Calculated properties

At the ωB97X-D3(BJ) level, gaseous CF2=CH (name: 2,2-difluorovinyl radical) shows a C-C distance of 1.301 Å, a C-H bond length of 1.073 Å and a C-F bond length of 1.328 Å.